Computed values

According to v2-sregTM, CsCdSbCl6 (P312) (remark: doubtful) has a CBM effective mass of 1.24 m_e. According to r²SCAN, Nb2FePtSn2 intermetallic (I-42d) (remark: doubtful) has a CBM effective mass of 0.29 m_e. At the r²SCAN+D4 level, NaCuC2 (P4/mmm) shows a CBM effective mass of 0.33 m_e. According to rev-vdW-DF2, Ca2YAgSe4 (calcium yttrium silver selenide) (P2/m) (remark: doubtful) has a CBM effective mass of 0.42 m_e. At the PBEsol+D3(BJ) level, InGaAlAs3 (indium gallium aluminum arsenide) (P3m1) shows a CBM effective mass of 0.04 m_e. According to r²SCAN, CdGaSbS (R3m) has a CBM effective mass of 0.09 m_e. At the r²SCAN level, MgSiPAs (Cc) shows a CBM effective mass of 0.35 m_e. At the rMS-RPBEl level, SrMg5P4 (strontium magnesium phosphide) (P-3m1) shows a CBM effective mass of 0.49 m_e. At the TASK level, BaBeSbH (P3m1) shows a CBM effective mass of 0.55 m_e. At the HSE06 level, ordered In0.8Ga0.2P0.2As0.8 (Imm2) shows a CBM effective mass of 0.04 m_e. At the WC level, ordered Sr0.8Ba0.2S (I4/mmm) shows a CBM effective mass of 0.40 m_e. According to LDA, Cs2KTlF4 (cesium potassium thallium fluoride) (Cm) has a CBM effective mass of 0.72 m_e. According to HSE06+D3(BJ), HfPtS3Te (P3m1) has a CBM effective mass of 0.56 m_e. According to HLE16, magnesium gallium selenide (I-42m) has a CBM effective mass of 0.26 m_e. At the PBEsol level, FrBe2BO3F2 (R32) shows a CBM effective mass of 0.44 m_e. According to LDA, BaYAgS3 (barium yttrium silver sulfide) (Cmcm) has a CBM effective mass of 0.72 m_e.